compound & symmetry & case & method & result \\
\hline
Ga$_6$N$_5$Sb & Pm, no. 6 & neutral copper interstitial, 24-atom cell, from the pure elements & r2SCAN & formation energy 2.68 eV \\
In$_3$AuNi$_2$Y$_3$ & P31m, no. 157 & scandium at the yttrium position, 1 in 9 & SOGGA & density of states within about 0.4 eV of the Fermi level 0.621 states/eV per atom \\
Co8Ge5Si3 & R3 & Zn substituting for Co (site 4 of 4), 1 in 16 & HSE06 & density of states within about 0.4 eV of the Fermi level 0.243 states/eV per atom \\
Ga$_2$In$_2$TeS$_3$ & Fmm2, no. 42 & - & MACE-MPA-0 (machine-learned potential) & formation energy -0.47 eV per atom \\
InZnScMg & F$\bar{4}$3m, no. 216 & - & PBEsol & density of states within about 0.4 eV of the Fermi level 0.413 states/eV per atom \\
Mn2Ga2Si & P-3m1 & (0001) surface, 10.0 Å film & rMS-RPBEl & density of states within about 0.2 eV of the Fermi level 0.520 states/eV per atom; spin polarisation near the Fermi level -44.94 %; largest spin moment on one atom 3.317 μB \\
Ni$_8$RhTa$_2$ & P$\bar{1}$, no. 2 & - & HSE06 & calculated band gap 0.00 eV \\
BeBaAsH & P3m1, no. 156 & - & HSE06 & lattice constant a 4.110 Å; lattice constant c 4.989 Å; density 5.056 g/cm³; mean distance to the nearest neighbour 1.950 Å; mean distance from As to its 3 nearest neighbours 2.412 Å \\